Task: estimate the ωB97M-V/SMD//B3LYP-D4 result for NH₃-facilitated water attack on cluster-modeled InAs (In(OH)₂(H₂O)-AsH₂) with In-As bond rupture in an aqueous medium (3 extra explicit H2O, [etchant] = 1 M, incoming ligand coordinates to the metal first) (remark: this method missed its lab check; includes the metal's uptake of water; the metal may hold too few waters).
Answer: electronic energy of the third intermediate relative to the separated reactants (with the bond whole and no new group other than water on the metal) -19.0 kJ/mol, electronic energy ΔE of transition state 4 (In–As bond rupture) referenced to the free reactants -19.1 kJ/mol and ΔE_elec of the product complex vs. separated reactants -19.6 kJ/mol

Q: What does r²SCAN+rVV10 give for an inhibitor layer of methanesulfonic acid (bound by MeSO3H → CH3SO3* + ½ H2) on bare TiN(100) (1.78 nm² cell) (remark: this method missed its lab check on layers' densities and losses)?
A: The differential adsorption reaction energy per molecule, 0 → 0.6 molecules/nm² (negative = exothermic) is -3.04 eV, the differential adsorption reaction energy per molecule, 0.6 → 1.1 molecules/nm² (negative = exothermic) is -3.08 eV, the differential adsorption reaction energy per molecule, 1.1 → 1.7 molecules/nm² (negative = exothermic) is -3.08 eV, the differential adsorption reaction energy per molecule, 1.7 → 2.2 molecules/nm² (negative = exothermic) is -3.00 eV, the differential adsorption reaction energy per molecule, 2.2 → 3.4 molecules/nm² (negative = exothermic) is -2.95 eV and the differential adsorption reaction energy per molecule, 3.4 → 3.9 molecules/nm² (negative = exothermic) is -2.94 eV.